Calculated properties

VP₄ [No. 12], (001) facet, 19.5 Å film; optB86b-vdW; density of states within about 0.2 eV of the Fermi level 0.381 states/eV per atom
akimotoite (MgSiO₃), Hf_Mg, 1 in 14; LMBJ; net spin moment of the cell 2 μB
ZrMo2Se6 [P-31c]; DFT-HSE06 (remark: doubtful: it includes the strain energy of another functional's geometry); formation energy -0.71 eV per atom
Pt₈Ir [No. 139], (110) facet, 11.7 Å film; vdW-DF2; computed band gap 0.00 eV
SnGa₂ZnSr [No. 44], (100) facet, 6.7 Å film; DFT-r2SCAN; mean distance to the nearest neighbour 2.813 Å; distance between the film's outermost nuclei 5.018 Å; shortest distance between two atoms 2.602 Å
NiYSi [No. 109], Cu_Ni, 1 in 10; HSE03; density of states within about 0.4 eV of the Fermi level 0.535 states/eV per atom
NaP [No. 19], (001) facet, 5.0 Å film; DFT-r2SCAN; surface energy 0.34 J/m²
TiHfSSe₃ [No. 6], two-dimensional crystal, 3 layers; DFT (LDA); density of states within about 0.2 eV of the Fermi level 0.166 states/eV per atom
AlGa₂BN₄ [No. 111], Nᵢ⁰, 32-atom cell; DFT-r2SCAN; computed widest gap near the Fermi level 1.693 eV; computed gap between filled and empty levels 1.693 eV
alpha-MoNiO₄, Sb_Ni (site 2 of 2), 1 in 4; DFT-r2SCAN; lattice constant a 9.653 Å; lattice constant b 9.156 Å; lattice constant c 7.825 Å; mean distance from the doped site to its 6 nearest neighbours 2.165 Å; change in volume per atom 5.696 %
Ga3PAs2 [P3m1], neutral As vacancy (site 1 of 4), 36-atom cell; DFT-PBEsol; computed gap between filled and empty levels 0.000 eV
PtFeTiLi [No. 216], (110) facet, 4.2 Å film; PET-OMat-S (machine-learned potential); surface energy 1.51 J/m²